DFT results

| formula | space group | case | theory | remark | result |
|---|---|---|---|---|---|
| gas-phase dissociative electron attachment e⁻ + RhMe(CO) → RhMe⁻ + CO | - | - | CCSD(T)//ωB97X-D3(BJ) | not checked against measurements; some of this molecule's thresholds have a large triples correction; spin-contaminated | thermochemical threshold energy at 0 K 1.20 eV |
| oxygen vacancy near the a-HfO2/a-SiO2 interface | - | 1.2 Å into the amorphous HfO2 from interface 1, total charge +2, reaction: H in the O vacancy + H on a nearby anion → the vacancy + H2 | r2SCAN + harmonic transition-state theory | one path at one site in one model; an end point may not be fully relaxed; may include a change elsewhere in the stack; only H's modes are counted; no tunnelling; not checked against measurements | kinetic isotope effect on the reverse rate, hydrogen over deuterium (at 125 °C) 2.3; kinetic isotope effect on the reverse rate, hydrogen over deuterium (at 400 °C) 2.1 |
| clean Cu(111) | - | tetrakis(dimethylamido)hafnium adsorbed on a full inhibitor layer of 1,2,4-triazole (bound by triazole → C2H2N3* + ½ H2; 5.4 per nm²), 1.48 nm² surface unit cell | rev-vdW-DF2//r2SCAN+rVV10 | not checked against measurements | molecular adsorption energy (negative if bound) -1.78 eV |
| SiHMe3 adsorbed on bare α-quartz SiO2(0001), closed by siloxane bridges | - | intact molecule, surface coverage 0.70 nm^-2 | rev-vdW-DF2//r2SCAN+rVV10 | not checked against measurements | adsorption energy (negative if bound) -0.28 eV |
| InGaZnO4 in a low-density amorphous state at 4.75 g/cm³ | - | O atom (of a hydroxyl; neighbours Zn at 2.00 Å (which has 4 O), In at 2.33 Å (5 O), In at 2.48 Å (4 O); H at 0.971 Å; 0.97 Å from the defect) at interstitial H (charge -1; as a hydroxyl; nearest metals Zn at 2.5 Å, In at 2.8 Å, Ga at 2.9 Å, In at 2.9 Å and Ga at 3.5 Å) | LAK ΔSCF on r2SCAN geometries | a learned potential made the glass; it may ionize in a larger cell; metals trap two of the electrons, and in HSE06 such forms are almost never as stable as charge +1; includes a lasting rearrangement of the glass; without the cell's charged background, about 0.2 eV higher per unit of positive charge | core-level O 1s binding-energy shift (relative to its element's mean in the defect-free film) 0.93 eV |
| polar orthorhombic (Pca21) HfO2 | - | lattice-matched to the polar phase's (111) plane under +3% biaxial strain, in its own preferred orientation by energy | GGA-PBEsol | not checked against measurements | energy relative to the polar Pca21 film 0.0 meV per formula unit |
| gaseous Co(OMe) | - | name: methoxocobalt | PBE0-D3(BJ)//ωB97X-D3(BJ) | a ground state's spin is unsure | electronic energy of the quintet relative to the triplet 0.07 eV |
| clean W(110) | - | reaction Hf(NMe2)4 → Hf(NMe2)3* + NMe2* (Hf(NMe2)4 = tetrakis(dimethylamido)hafnium) at a full inhibitor layer of chlorotrimethylsilane (bound by SiMe3Cl → SiC3H9* + Cl*; 2.0 per nm²), 1.48 nm² surface unit cell | r2SCAN+rVV10 | not checked against measurements; from a constrained structure, not a true saddle; the inhibitors move aside, over an unknown barrier | transition-state energy (relative to the separated reactants) -0.14 eV; activation barrier (from the adsorbed state) 0.81 eV; shift of the transition-state energy by the inhibitor (inhibited less uninhibited surface, each at its best site) 3.45 eV |
| Mo(110) with 3.6×10¹⁴ F/cm² on its terrace | - | etch step *MoOF + *F → MoOF2(g) (the Mo is an adatom, and takes F from the terrace), surface unit cell of 1.12 nm² | RPBE//r2SCAN+rVV10 | not checked against measurements | reaction energy (to the adsorbed products, before desorption) 0.72 eV; reaction energy (to the adsorbed product in its lowest form found) 0.51 eV |
| otherwise H-passivated (110) surface of Si | - | band of the rock of SiH3 bonded to Si (mixed with the motion of the slab's own bonds; 2 modes per cell) at the reacting site after the step SiH4(g) → SiH3* + H* (at two bonded surface atoms (bare Si and bare Si)), 1.3 nm² supercell | r2SCAN+rVV10 | the product may have lower forms | harmonic wavenumber of the band's lowest mode 523 cm-1; harmonic wavenumber of the band's highest mode 532 cm-1 |
| adsorbed atomic H on Si-terminated, (112)-oriented tetragonal MoSi2 predosed with Mo to a coverage of 19.4 × 10¹⁴ atoms/cm² | - | 1.24 nm² surface supercell | r2SCAN+rVV10//rev-vdW-DF2 | the same calculation in rev-vdW-DF2 missed its lab check on clean surfaces; an adsorbed state may be short-lived | formation energy (against H2(g)) -0.81 eV; change in adsorption energy from the clean surface (positive if weaker) -0.19 eV |
| SiO2/Si0.25Ge0.75(001) with the substrate at its relaxed lattice constant | - | O atom (bonded to 2 Si at 1.61 Å with an angle of 131°; 5.0 Å into the amorphous SiO2 from the interface) in a stack | r2SCAN ΔSCF on HSE06 geometries | atoms' shifts narrowly missed their lab check; one small model of the interface; the alloy is an ordered stand-in | core-level O 1s binding-energy shift (relative to the mean line inside the amorphous SiO2) -0.05 eV |
| Pca21-phase Hf0.5Zr0.5O2 doped with 6.25% Gd and 6.25% Sc (cation-site basis) and containing 3.12% compensating O vacancies (O-site basis) | - | at zero stress, one Hf14Zr14Gd2Sc2O62 SQS realization, spatially uniform switching, roles of polar and spacer layers exchanged | r2SCAN+rVV10 | this method missed its lab check; the polar phase is strongly distorted; real films switch at far lower fields | intrinsic coercive field from the path's steepest slope (forward) 6.0 MV/cm; intrinsic coercive field from the path's steepest slope (backward) 1.4 MV/cm |
| gas-phase reaction Al(CH3O)I2 → AlI2 + CH3O | - | - | r2SCAN-D4//PBE0-D3(BJ) | not checked against measurements | reaction enthalpy at 298 K 423.1 kJ/mol |
| PtMo | Pmma, orthorhombic | (100) single crystal, transport along [010], fully diffuse surface scattering (p = 0) | r2SCAN + a Boltzmann size-effect model | not checked against measurements; its bulk resistivity comes from a calculation that missed its lab check | thin-film resistivity at 295 K (5 nm thick) 17.6 μΩ cm; thin-film resistivity at 295 K (10 nm thick) 15.7 μΩ cm; thin-film resistivity at 295 K (20 nm thick) 14.6 μΩ cm |
| Ir | Fm-3m, cubic | interstitial He atom, other low-energy He position, CN = 3 (Ir), 1.62 Å to the nearest regular Ir lattice site | r²SCAN | - | vibrational energy ħω of He in the fixed host (lowest of three modes) 63 meV; vibrational energy ħω of He in the fixed host (middle of three modes) 63 meV; vibrational energy ħω of He in the fixed host (highest of three modes) 66 meV |
| lanthanum replacing hafnium paired with a vacancy of oxygen at the 180-degree domain wall on (010) in polar orthorhombic (Pca21) Hf0.5Zr0.5O2 | - | for a complex in the +1 charge state at (0, 0, 0) and (-0.25, -0.25, -0.25) of the nonpolar parent cell, one per 53 Å² of wall, 3-fold oxygen site, cation layers alternating along c, tetragonal distortion inverted, polar layers in registry, Pbca-like wall advancing as O moves through the cation plane | r2SCAN on r2SCAN+rVV10 geometries | not checked against measurements; uncorrected for its images' field, which can attract the wall | barrier for the wall to step through the defect (easier direction) 0.677 eV; barrier for the wall to step through the defect (harder direction) 1.859 eV; highest overall climb for the wall to pass the defect (easier direction) 0.892 eV; highest overall climb for the wall to pass the defect (harder direction) 2.064 eV |
| polar orthorhombic Hf0.5Zr0.5O2 (space group 29) with cation-site Ga at 6.25% and compensating O vacancies on 1.56% of the O sublattice | - | (111) film, 0% biaxial strain, Hf15Zr15Ga2O63 SQS cell, homogeneous polarization switching via Pbcm with O crossing the cation planes | r2SCAN+rVV10 | - | volume per cation site (at the transition state) 32.72 Å³; calculated band gap (at the transition state) 3.80 eV |
| reaction Ru(dmbd)(CO)3* → Ru(CH3C(CH)C(CH2)CH3)(CO)3* + H* on Ru(0001) precovered with 7.5 O per nm² | - | 1.59 nm² cell, dmbd: 2,3-dimethylbutadiene | r2SCAN+rVV10//rev-vdW-DF2 | the same calculation in rev-vdW-DF2 missed its lab check on clean surfaces' barriers; it binds differently on the clean surface | energy of the transition state less that on the clean surface, both relative to the gas 2.31 eV |
| cubic Y2O3 | Ia-3 | interstitial Cu | r²SCAN | the spin is unsure; a lower state may be missing; the guest may have taken a host atom's site | unpaired electrons (charge -1) 0.0 |
| ZrO2 | Pca21, orthorhombic | interstitial Ta atom | r²SCAN | this charge state isn't settled | distance from the Ta atom to its nearest neighbour, O (charge +5) 1.91 Å; distance from the Ta atom to its nearest neighbour, O (charge +4) 1.92 Å; distance from the Ta atom to its nearest neighbour, O (charge +1) 2.09 Å |
| clean TiN (100) facet | - | reaction RuCp2 → C10H9Ru* + H* (by C-H scission, with the H going to the surface's N; RuCp2 = bis(cyclopentadienyl)ruthenium) at a full inhibitor layer of butanal (bound by butanal → C4H7O* + ½ H2; 5.6 per nm²), at a gas pressure of 10 Pa, in a 1.78 nm² simulation cell | transition-state theory on rev-vdW-DF2//r2SCAN+rVV10 | not checked against measurements; a spectator ligand has slipped on or left its metal; an unconfirmed saddle; its electronic state is in doubt; the inhibitors move aside, over an unknown barrier; the product can fall back, so it assumes a further step that takes 1 s; with estimated vibrations | log10 of the net rate per site in s⁻¹, ignoring competing reactions (150 °C) -48.2; log10 of the net rate per site in s⁻¹, ignoring competing reactions (250 °C) -41.3; log10 of the net rate per site in s⁻¹, ignoring competing reactions (350 °C) -36.6 |
| H2Se on clean CoSi2(111) with a Si-Co-Si trilayer termination | - | intact molecule, surface coverage 0.91 nm^-2 | r2SCAN+rVV10 | at best metastable, as a reacted form is lower in r2SCAN+rVV10 | shortest bond from adsorbate Se to surface Co 2.38 Å; largest change in Se-H bond length on adsorption 0.028 Å |
| amorphous Si3N4 with surface densities of 4.3 NH2 and 4.3 NH per nm² | - | reaction [C5H7O2]* + Mo(NtBu)2(NMe2)2 → NMe2* + [C5H7O2]Mo(NtBu)2(NMe2) (Mo(NtBu)2(NMe2)2 = bis(tert-butylimido)bis(dimethylamido)molybdenum) at a full inhibitor layer of acetylacetone (enol) (bound by Hacac + NH2* → C5H7O2* + NH3; 3.4 per nm²), 1.16 nm² surface unit cell | HSE06-D3(BJ)//r2SCAN+rVV10 | not checked against measurements; crowded by its periodic images; from a constrained structure, not a true saddle; its edge-sharing tetrahedra may be unusually reactive; one patch of a glass that a learned potential made; the slab has a lower form | activation barrier (from the adsorbed state) 5.92 eV |
| amorphous indium gallium zinc oxide with an atomic ratio of In:Ga:Zn = 1:3:2 | - | Ga atom (bonded to 4 O; 3.41 Å from the defect) at an O vacancy (charge 0; the missing O was bonded to 2 Ga and 1 Zn; nearest metals Ga at 1.5 Å, Ga at 1.8 Å, Zn at 2.7 Å, Ga at 3.4 Å and Zn at 3.5 Å) | r²SCAN | not checked against measurements; a learned potential made the glass; with the core hole its sign may differ | initial-state Ga 1s binding-energy shift (relative to its element's mean in the defect-free film) -0.02 eV; initial-state Ga 1s binding-energy shift (relative to the same atom without the defect) 0.07 eV |
| AlPt | P213, cubic | free-standing (111) slab, 1.13 nm thick,, asymmetric slab of 16 atomic layers, Pt-terminated top surface cut 0.87 Å above the next Al layer, T = 300 K, transport along [10-1] | r²SCAN | not checked against measurements | ballistic conductance per width (Fermi level shifted by -0.2 eV) 3.46 G₀/nm; ballistic conductance per width (Fermi level shifted by -0.1 eV) 3.08 G₀/nm; ballistic conductance per width (Fermi level shifted by +0.1 eV) 3.63 G₀/nm; ballistic conductance per width (Fermi level shifted by +0.2 eV) 3.08 G₀/nm |
| SiC | P63mc, hexagonal | B_C at the (4,1) SF on (0001), 4H polytype, Zhdanov notation read towards the Si face, charge state -1, referenced to its bulk cubic site on the lower-energy side of the polar fault | PBEsol on rescaled r2SCAN geometries (VASP) | not checked against measurements; uncertain by about 0.005 eV from the potential step across the fault | site energy (0.3 Å from the fault's middle towards the anion face, in cubic stacking) 0.039 eV; site energy (2.2 Å from the fault's middle towards the cation face, in cubic stacking) -0.055 eV |
| Zn and Sn co-doped wurtzite AlN (8.33% and 8.33% of cation sites, respectively) | - | unstressed, disorder represented by a single Al40Zn4Sn4N48 quasirandom cell | r2SCAN+rVV10 | - | static permittivity perpendicular to c (at fixed strain) 8.44; static permittivity along c (at fixed strain) 10.26 |
| wurtzite-structure (B4) CoO(0001) with 5.7 bridging OH per nm², standing in for the native oxide of cobalt | - | reaction [C2H3O2]* + MoCl5 → Cl* + [C2H3O2]MoCl4* at a full inhibitor layer of acetic acid (bound by AcOH + OH* → C2H3O2* + H2O; 5.7 per nm²), 1.40 nm² surface unit cell | HSE06-D3(BJ)//r2SCAN+rVV10 | not checked against measurements; from a constrained structure, not a true saddle; its electronic state is in doubt | transition-state energy (relative to the separated reactants) 0.39 eV |
| saddle-point configuration for an inward H hop at the Al-terminated RuAl(100) surface | - | 1.4 hydrogen atoms nm⁻², on the path linking the energetically preferred shallow (≤ 2.15 Å) and deeper (2.15–4.3 Å) subsurface positions | rev-vdW-DF2 | - | vibrational frequency of H in the fixed host (lower of two modes across the path) 1427 cm⁻¹; vibrational frequency of H in the fixed host (higher of two modes across the path) 1540 cm⁻¹ |
| monoclinic P21/c ZrO2 doped with 6.25% Te on the cation sites | - | unstressed, disorder represented by a single Zr30Te2O64 quasirandom cell | LDA | not checked against measurements | energy relative to the polar Pca21 phase -40.2 meV per formula unit |
| 7L MoS2 (AbA BcB CaC AbA BcB CaC AbA) | - | site letters run upward through the stack, cations lowercase and anions uppercase | rev-vdW-DF2 with spin-orbit coupling | not checked against measurements | share of the conduction band minimum on layer 4 from the bottom 7 %; share of the conduction band minimum on layer 5 from the bottom 2 %; share of the conduction band minimum on layer 6 from the bottom 0.00 %; share of the conduction band minimum on layer 7 from the bottom 0.00 % |